Compound & Symmetry & System & Theory & Theoretical band gap [eV] & experiment \\
\hline
WCr$_2$ & I4/mmm & - & r2SCAN meta-GGA & 0.00 & - \\
SnGe$_5$Si & P-1 & - & r2SCAN meta-GGA & 0.29 & - \\
ZnIn$_2$As$_2$Te & Pmn2$_1$ & - & HSE06 with spin-orbit coupling & 0.68 & - \\
Mg$_5$Fe$_2$O$_8$ & P-3m1 & - & HSE06 hybrid DFT & 3.03 & - \\
KBiScRuO6 & R3 & - & HSE06 hybrid DFT & 1.98 & - \\
Ba$_3$MgO$_4$ & P4/nmm & - & r2SCAN+rVV10 & 2.43 & - \\
Mo$_4$Ir$_5$Ge & P2$_1$ & - & r2SCAN meta-GGA & 0.00 & - \\
Cs$_2$BaTe$_2$O$_8$ & Cm & - & r2SCAN meta-GGA & 3.61 & - \\
Na$_2$BaSiO$_4$ & P2$_1$/m & - & r2SCAN meta-GGA & 4.32 & - \\
Zn$_5$O$_4$ & I-4 & - & r2SCAN meta-GGA & 2.37 & - \\
Mn$_3$CdN & Pm-3m & - & r2SCAN meta-GGA & 0.00 & - \\
stibnite antimony trisulfide & - & - & G0W0 with spin-orbit coupling & 1.86 & band gap = 1.72 eV (orthorhombic, 298 K, direct) \\
CuFe$_2$GeC$_2$O$_4$F$_{12}$ & C2/c & - & HSE06 hybrid DFT & 4.46 & - \\
CaNiScO4 & P21/c & - & r2SCAN+U & 1.01 & - \\
Ni$_3$InIO$_8$ & P-1 & - & r2SCAN+U & 0.15 & - \\
LiSc2VN4 & P21/c & no spin & r2SCAN meta-GGA & 1.19 & - \\